Calculations on Y2IrO6 in P21/c with r²SCAN and HSE06 yield a highest LO frequency of the IR-active modes of 733 1/cm.
With r2SCAN meta-GGA, we obtain for ZnPrSbO in P4/nmm a highest LO frequency of the IR-active modes of 504 1/cm.
Calculations on CaSb₂Te₄ in R3̄m with r²SCAN and r²SCAN+rVV10 yield a highest LO frequency of the IR-active modes of 226 1/cm.
With r2SCAN meta-GGA, we obtain for K₂TiI₆O₁₈ in R3̄ a highest LO frequency of the IR-active modes of 830 1/cm.
Calculations on MoTe₄Br in P1̄ with r²SCAN and r²SCAN+rVV10 yield a highest LO frequency of the IR-active modes of 277 1/cm.
Calculations on rhombohedral calcium uranate with r2SCAN meta-GGA yield a highest LO frequency of the IR-active modes of 757 1/cm.
With r2SCAN meta-GGA, we obtain for YOF (yttrium oxyfluoride) in P2₁/c a highest LO frequency of the IR-active modes of 636 1/cm.
With r2SCAN meta-GGA, we obtain for MoAl₆Cd₄O₁₆ in I4̄3m (remark: has imaginary modes) a highest LO frequency of the IR-active modes of 947 1/cm.